{"formula": "reaction Ru(CH3)Cp(CO)2* + O* → Ru(CH2)Cp(CO)2* + OH* on Ru(0001)", "xc": "harmonic transition-state theory on optB88-vdW//rev-vdW-DF2", "remark": "the same calculation in rev-vdW-DF2 missed its lab check on barriers", "log10 of the forward rate constant in site⁻¹ s⁻¹ at 200 °C and unit coverages": -0.9, "log10 of the forward rate constant in site⁻¹ s⁻¹ at 300 °C and unit coverages": 1.5, "log10 of the forward rate constant in site⁻¹ s⁻¹ at 400 °C and unit coverages": 3.2, "log₁₀(k_−1/s⁻¹), reverse step, per site with θ = 1 for each reacting adsorbate, T = 300 °C": 2.9}